Computed values

1. SiC (No. 156), +0.75% shear strain between [11-20] and [0001]: MVS (remark: doubtful) electron effective mass 0.35 electron masses; vs expt.: unstrained SiC (α, wurtzite, P63mc): electron mass 0.6 m_e
2. Ba₂SrTi₃O₉ (No. 8), +1.5% shear strain between [001] and [100]: optB88-vdW electron effective mass 0.76 electron masses
3. C3H5N9 (P-1), -1% biaxial strain in the (001) plane: HISS electron effective mass 1.95 electron masses
4. Cs3Cl2Br (P-6m2), +1.6% uniaxial strain along [0001]: rSCAN electron effective mass 0.41 electron masses